DFT results

With GGA-PBEsol, we obtain for Fe4MnV5 (P4/mmm) a V/N of 11.4 Å^3/atom.